monoclinic SrI$_2$O$_6$ [C2/c, no. 15] was studied in DFT (PBE), where its calculated direct band gap equals 3.41 eV.

BaLaNiRuO6 [I-4] was studied in r2SCAN meta-GGA, where its theoretical density equals 7.07 g/cm3 and its crystal binding energy relative to isolated atoms equals 5.68 eV per atom.

Within r2SCAN+U+V, orthorhombic WMnRbBr$_6$ [Pmma, no. 51] (element: W) is found to have a mean U_LR (r2SCAN) of 2.76 eV and an average metal–ligand intersite Hubbard V from linear response (r2SCAN) of 0.12 eV.

Na5InO4 [Fmmm] (no spin) was studied in r2SCAN meta-GGA, where its average volume per atom equals 15 Å^3/atom.

tetragonal BaLi$_2$KTe$_4$ [I4mm, no. 107] was studied in r2SCAN meta-GGA, where its average volume per atom equals 32 Å^3/atom.

monoclinic OsSr$_2$NaO$_6$ [P2$_1$/c, no. 14] was studied in r2SCAN meta-GGA (remark: the magnetic order is undecided), where its site magnetic moment (max.) equals 0.42 Bohr magnetons, its magnetic polarization J equals 0.09 T and its ferromagnetic stabilization energy relative to the lowest competing magnetic order equals 5 meV per magnetic atom.

cubic Zn$_7$Mo [Fm$\bar{3}$m, no. 225] was studied in r2SCAN meta-GGA, where its theoretical density equals 8.05 g/cm3, its crystal binding energy relative to isolated atoms equals 2.01 eV per atom and its D(E$_F$) equals 0.27 per eV per atom.

Within r2SCAN meta-GGA, monoclinic Zr$_5$C$_4$O [C2/m, no. 12] is found to have a theoretical density of 6.69 g/cm3, an E$_{hull}$ (compound itself excluded from the hull) of 7 meV per atom, a crystal binding energy relative to isolated atoms of 7.61 eV per atom and a D(E$_F$) of 0.24 per eV per atom.